Task: estimate the PBE+D3(BJ) result for trigonal PtSe₄V (space group P-3m1).
Answer: E_f -0.5 eV per atom

Task: estimate the vdW-DF2 result for Sb2GeO5 (space group Imm2) (remark: doubtful: it includes the strain energy of another functional's geometry).
Answer: E_f -1.0 eV per atom

Q: What does r²SCAN give for trigonal Cu₇In₄Ni (space group P-3m1)?
A: The E_f is 0.0 eV per atom.

Task: estimate the PET-OMAD-S (machine-learned potential) result for hexagonal AsB₂N (space group P-6m2) (remark: doubtful: it includes the strain energy of another functional's geometry).
Answer: E_f 0.7 eV per atom